AgCN in P6mm by MS-PBEl => average electron effective mass 0.34 mₑ
MnBi$_{2}$CuO$_{6}$ in C2/m, no. 12 by HSE06 (remark: not the ground state) => average electron effective mass 0.66 mₑ
LuCsO$_{2}$ in P6$_{3}$/mmc, no. 194 by r2SCAN+D3(BJ)-ATM => average electron effective mass 0.45 mₑ
ZnCdCa$_{2}$Se$_{4}$ in Amm2, no. 38 by PBEsol => average electron effective mass 0.19 mₑ
Be$_{2}$Cd$_{2}$S$_{3}$Se in R3m, no. 160 by r2SCAN => average electron effective mass 0.25 mₑ
Ga4Te3Se in P3m1 by r2SCAN+D3(BJ) (remark: doubtful) => average electron effective mass 0.16 mₑ
Ga4Se7S in P1 by r2SCAN => average electron effective mass 0.26 mₑ
TaTl$_{2}$AgO$_{4}$ in Cm, no. 8 by PBEsol => average electron effective mass 0.66 mₑ
AuKF$_{6}$ in R$\bar{3}$, no. 148 by vdW-DF-C09 (remark: doubtful) => average electron effective mass 5.95 mₑ
Cd$_{2}$KCsAsP in C2/m, no. 12 by r2SCAN+D3(BJ)-ATM => average electron effective mass 0.06 mₑ
CuAg$_{2}$PS$_{4}$ in I$\bar{4}$, no. 82 by r2SCAN+D3(BJ) => average electron effective mass 0.23 mₑ
CaHfN2 in I-42d by r2SCAN => average electron effective mass 0.52 mₑ
ordered GaAs$_{0.8}$Sb$_{0.2}$ in I$\bar{4}$m2, no. 119 by rMGGAC => average electron effective mass 0.11 mₑ
HfSn4S10 in C2/m by r2SCAN+rVV10 (remark: doubtful) => average electron effective mass 1.35 mₑ
In$_{2}$Au$_{2}$SeS$_{3}$ in Cm, no. 8 by PBEsol => average electron effective mass 0.54 mₑ
ordered Cd$_{0.8}$Hg$_{0.2}$S in R3m, no. 160 by PBEsol => average electron effective mass 0.07 mₑ
KH$_{2}$SI in Pmma, no. 51 by r2SCAN => average electron effective mass 0.42 mₑ
AlZnPS in R3m, no. 160 by TASK => average electron effective mass 0.37 mₑ
ZnSiSb2 in I-42d by PBEsol+D3(BJ) (remark: doubtful) => average electron effective mass 0.04 mₑ
InSc$_{2}$YN$_{4}$ in P4mm, no. 99 by LDA => average electron effective mass 0.24 mₑ
BiLaO$_{2}$I$_{2}$ in P4mm, no. 99 by HSE06+D3(BJ) => average electron effective mass 0.24 mₑ
GaKSe$_{2}$ in I$\bar{4}$2d, no. 122 by HSE06 => average electron effective mass 0.29 mₑ
Be$_{2}$Si$_{2}$P$_{3}$Sb in C2, no. 5 by r2SCAN => average electron effective mass 0.29 mₑ
ordered MgP$_{0.5}$As$_{1.5}$ in Cmc2$_{1}$, no. 36 by HSE06 => average electron effective mass 0.44 mₑ